Calculated properties

- amorphous In-Ga oxide (In:Ga = 1:5), O atom (bonded to 1 In and 2 Ga; 3.22 Å from the defect) at interstitial H (charge -1; as a hydroxyl; nearest metals Ga at 2.5 Å, Ga at 2.5 Å, Ga at 2.6 Å, Ga at 2.6 Å and Ga at 2.9 Å): r2SCAN meta-GGA (remark: not checked against measurements; a learned potential made the glass; metals trap two of the electrons, and in HSE06 such forms are almost never as stable as charge +1; includes a lasting rearrangement of the glass; without the cell's charged background, about 0.2 eV higher per unit of positive charge; with the core hole its sign may differ) initial-state O 1s binding-energy shift (relative to its element's mean in the defect-free film) 0.40 eV, initial-state O 1s binding-energy shift (relative to the same atom without the defect) 0.03 eV
- amorphous In-Ga-Zn oxide (In:Ga:Zn = 1:3:6), O atom (bonded to 1 Ga and 2 Zn; to 1 Ga and 3 Zn without the defect; 3.26 Å from the defect) at interstitial H (charge -1; as H on metal; nearest metals Zn at 1.7 Å, Zn at 1.7 Å, Ga at 2.9 Å, Zn at 3.1 Å and Ga at 3.4 Å): r2SCAN meta-GGA (remark: not checked against measurements; a learned potential made the glass; usually not the lowest form at this charge; without the cell's charged background, about 0.2 eV higher per unit of positive charge; with the core hole its sign may differ) initial-state O 1s binding-energy shift (relative to its element's mean in the defect-free film) 0.06 eV, initial-state O 1s binding-energy shift (relative to the same atom without the defect) -0.40 eV